1. CoPtPdCu (P4mm, no. 99): DFT (r2SCAN) lattice constant a 2.720 angstrom, c-axis lattice parameter 7.186 angstrom
2. Fe2Pd3Ni (C2/m), (100) surface, 3.9 Å film: BEEF-vdW calculated band gap 0.00 eV
3. Hf<sub>5</sub>Zn (Cmmm, no. 65): hybrid DFT (HSE06) electronic density of states near the Fermi level (within about 0.2 eV) 0.684 states/eV per atom
4. AlB2N2P (I-4m2), (100) surface, 7.4 Å film: DFT-PBEsol calculated band gap 0.00 eV
5. TiZrO (P3m1, no. 156): hybrid DFT (HSE06) calculated band gap 0.00 eV
6. Ru<sub>4</sub>Ir (R-3m, no. 166): DFT (r2SCAN) lattice constant a 2.683 angstrom, c-axis lattice parameter 32.92 angstrom, theoretical density 14.48 g/cm^3, average nearest-neighbor distance ⟨d<sub>NN</sub>⟩ 2.661 angstrom, separation of the closest pair of atoms 2.656 angstrom
7. CdPb<sub>5</sub>S<sub>6</sub> (C2/m, no. 12): hybrid DFT (HSE06) theoretical density 7.247 g/cm^3, average nearest-neighbor distance ⟨d<sub>NN</sub>⟩ 2.828 angstrom, lattice constant a 7.240 angstrom, unit cell dimension b 12.44 angstrom, c-axis lattice parameter 7.241 angstrom, β (conventional cell) 109.6 deg
8. In<sub>3</sub>Te<sub>4</sub> (R-3m, no. 166), Sc replacing In (Sc<sub>In</sub>) (site 1 of 2), 8.33% Sc-doped: rVV10 electronic density of states near the Fermi level (within about 0.4 eV) 0.351 states/eV per atom
9. stannite Ag2CdGeSe4 (I-42m), Zn substituting for Ag, 1 in 8: rev-vdW-DF2 (remark: doubtful: it includes the strain energy of another functional's geometry) substitution energy E<sub>sub</sub> -0.64 eV
10. NaPbIrH<sub>6</sub> (F-43m, no. 216), Bi replacing Pb (Bi<sub>Pb</sub>), 1/4 substitution: hybrid DFT (HSE06) calculated widest band gap in the vicinity of the Fermi level 2.711 eV, calculated occupied-unoccupied gap 0.000 eV
11. TaCoCuAl (P4mm, no. 99), Fe replacing Co (Fe<sub>Co</sub>), 1/8 substitution: SevenNet-l3i5 (machine-learned potential) substitution energy E<sub>sub</sub> 0.27 eV
12. Rh<sub>2</sub>InP (Pmmn, no. 59), neutral In vacancy defect (Vac<sub>In</sub>), 32-atom cell, chemical potentials of the pure elements: PET-OMAD-S (machine-learned potential) formation energy E<sub>f</sub> 2.23 eV
13. ScZnVO<sub>4</sub> (Imma, no. 74), neutral Sc-on-Zn antisite (Sc<sub>Zn</sub>), 28-site supercell: v2-sregTM electronic density of states near the Fermi level (within about 0.4 eV) 0.212 states/eV per atom, spin polarization P close to the Fermi level 99.23 %, net spin magnetization integrated over the cell 8.99 Bohr magnetons, largest local spin magnetic moment μ<sub>spin</sub> 1.964 Bohr magnetons
14. AuCrTe2 (R-3m), (11-20) surface, 3.9 Å film: PBEsol+SOC electronic density of states near the Fermi level (within about 0.2 eV) 0.428 states/eV per atom, largest local spin magnetic moment μ<sub>spin</sub> 3.177 Bohr magnetons, maximum absolute site-resolved orbital moment m<sub>orb</sub> 0.016 Bohr magnetons
15. NbSi<sub>7</sub>C<sub>8</sub> (P-4m2, no. 115): optB88-vdW electronic density of states near the Fermi level (within about 0.4 eV) 0.271 states/eV per atom
16. PtPd<sub>12</sub>Sn<sub>3</sub> (P4/mmm, no. 123), neutral Pd vacancy defect (Vac<sub>Pd</sub>) (site 3 of 5), 32-atom cell, chemical potentials of the pure elements: PET-MAD-S 1.6+D3(BJ) (machine-learned potential) formation energy E<sub>f</sub> 1.27 eV